{"compound": "reaction Ru(Me-amd)2(CO)2(g) + 4 O2(g) → Ru(s) + 4 CO2(g) + 4 HCN(g) + 2 CO(g) + 7 H2(g)", "system": "Me-amd: N,N'-dimethylacetamidinate", "method": "ωB97M(2) with measured sublimation enthalpies", "remark": "the same calculation in ωB97M-V missed its lab check", "heat of reaction at 298 K (ΔH) [eV]": -9.57}
{"compound": "reaction TaBr₅(g) + 9/4 Si₂H₆(g) → TaSi₂(s) + 5/2 SiBr₂(g) + 27/4 H₂(g), per TaBr₅ consumed", "method": "ωB97M-V with measured sublimation enthalpies and rev-vdW-DF2's formation energy of the solid", "remark": "this method missed its lab check", "heat of reaction at 298 K (ΔH) [eV]": 0.67}
{"compound": "reaction Co(acac)3(g) + 2 SiH3CH3(g) → CoSi2(s) + 2 CH3CCH(g) + 3 CH2CO(g) + C2H4(g) + 3 CO(g) + 15/2 H2(g)", "system": "acac: acetylacetonate", "method": "ωB97M-V with measured sublimation enthalpies and rev-vdW-DF2's formation energy of the solid", "remark": "this method missed its lab check", "heat of reaction at 298 K (ΔH) [eV]": 10.95}
{"compound": "net deposition reaction MoCl₄ (g) + 4 SiH₃Cl (g) -> MoSi₂ (s) + 2 SiCl₄ (g) + 6 H₂ (g)", "method": "CCSD(T) with measured sublimation enthalpies and rev-vdW-DF2's formation energy of the solid", "heat of reaction at 298 K (ΔH) [eV]": -5.92}
{"compound": "reaction MoH2(EtCp)2(g) + 4 CH3CH2OH(g) → Mo(s) + 4 CH3CHO(g) + 7 C2H4(g)", "method": "ωB97M-V with measured sublimation enthalpies", "remark": "this method missed its lab check", "heat of reaction at 298 K (ΔH) [eV]": 4.89}
{"compound": "reaction Ni(Me-amd)2(g) + 2 SiH4(g) → NiSi2(s) + 2 CH3NC(CH3)NCH2(g) + 5 H2(g)", "system": "Me-amd: N,N'-dimethylacetamidinate", "method": "CCSD(T) with measured sublimation enthalpies and rev-vdW-DF2's formation energy of the solid", "heat of reaction at 298 K (ΔH) [eV]": 0.22}
{"compound": "the reaction Ir(EtCp)(chd)(g) + 69/4 O2(g) → Ir(s) + 13 CO2(g) + 17/2 H2O(g)", "system": "chd: 1,3-cyclohexadiene", "method": "CCSD(T) with measured sublimation enthalpies", "heat of reaction at 298 K (ΔH) [eV]": -76.73}
{"compound": "reaction Rh(EtCp)(chd)(g) + 57/2 N2O(g) → Rh(s) + 13 CO2(g) + 6 H2(g) + 57/2 N2(g) + 5/2 H2O(g)", "system": "chd: 1,3-cyclohexadiene", "method": "ωB97M-V with measured sublimation enthalpies", "remark": "this method missed its lab check", "heat of reaction at 298 K (ΔH) [eV]": -86.54}
{"compound": "reaction 3 Ir(acac)3(g) + 10 SiH3Cl(g) → Ir3Si5(s) + 9/2 CH3CHCH2(g) + 5 SiCl2(g) + 9 CH2CO(g) + 9/2 C2H4(g) + 9/2 CO2(g) + 15 H2(g)", "system": "acac: acetylacetonate", "method": "ωB97M-V with measured sublimation enthalpies and rev-vdW-DF2's formation energy of the solid", "remark": "this method missed its lab check", "heat of reaction at 298 K (ΔH) [eV]": 14.89}
{"compound": "reaction CoH(PF3)4(g) + 3/2 SiH3Cl(g) → CoSi(s) + 1/2 SiHCl3(g) + 4 PF3(g) + 5/2 H2(g)", "method": "ωB97M-V with measured sublimation enthalpies and rev-vdW-DF2's formation energy of the solid", "remark": "this method missed its lab check", "heat of reaction at 298 K (ΔH) [eV]": -0.64}
{"compound": "the reaction NbH3Cp2(g) + 2 Si2H6(g) → NbSi2(s) + 2 cyclo[CH(SiH3)CHCHCHCH](g) + 9/2 H2(g)", "method": "CCSD(T) with measured sublimation enthalpies and rev-vdW-DF2's formation energy of the solid", "heat of reaction at 298 K (ΔH) [eV]": -1.40}
{"compound": "reaction Ru(acac)3(g) + SiH4(g) → RuSi(s) + 3 CH3CHO(g) + 3 C2H4(g) + 3 CO(g) + 1/2 H2(g)", "system": "acac: acetylacetonate", "method": "ωB97M(2) with measured sublimation enthalpies and rev-vdW-DF2's formation energy of the solid", "remark": "the same calculation in ωB97M-V missed its lab check", "heat of reaction at 298 K (ΔH) [eV]": 2.86}
{"compound": "reaction TiCpCl3(g) + 4 Al(CH3)3(g) → Al3Ti(s) + AlCl3(g) + 17/5 CpH(g) + 103/10 H2(g)", "method": "ωB97M(2) with measured sublimation enthalpies and rev-vdW-DF2's formation energy of the solid", "remark": "the same calculation in ωB97M-V missed its lab check", "heat of reaction at 298 K (ΔH) [eV]": 6.10}
{"compound": "reaction 2 Ni(iPr-dad)2(g) + SiCl4(g) → Ni2Si(s) + 4 CH3CN(g) + 10 C2H4(g) + 4 HCN(g) + 2 H2(g) + 4 HCl(g)", "system": "iPr-dad: 1,4-diisopropyl-1,4-diazabutadiene", "method": "ωB97M(2) with measured sublimation enthalpies and rev-vdW-DF2's formation energy of the solid", "remark": "the same calculation in ωB97M-V missed its lab check", "heat of reaction at 298 K (ΔH) [eV]": 15.96}
{"compound": "reaction Rh(CH2CHCH2)(CO)2(g) + Al(CH3)3(g) + 4/3 H2(g) → RhAl(s) + 11/9 CH3CHCH2(g) + 2 CO(g) + 7/3 CH4(g)", "method": "ωB97M-V with measured sublimation enthalpies and rev-vdW-DF2's formation energy of the solid", "remark": "this method missed its lab check", "heat of reaction at 298 K (ΔH) [eV]": -3.67}
{"compound": "reaction 6 Al(CH3CH(CH2)CH3)3(g) + 1/2 [ScBr3]2(g) → Al3Sc(s) + 3 Al(CH3CH(CH2)CH3)2Br(g) + 12 CH3C(CH2)CH3(g) + 6 H2(g)", "method": "ωB97M(2) with measured sublimation enthalpies and rev-vdW-DF2's formation energy of the solid", "remark": "the same calculation in ωB97M-V missed its lab check", "heat of reaction at 298 K (ΔH) [eV]": 7.87}
{"compound": "reaction Ti(N(CH3)2)2Cl2(g) + 3 SiH2Cl2(g) → TiSi2(s) + 2 CH3NCH2(g) + SiCl2(g) + H2(g) + 6 HCl(g)", "method": "CCSD(T) with measured sublimation enthalpies and rev-vdW-DF2's formation energy of the solid", "heat of reaction at 298 K (ΔH) [eV]": 8.06}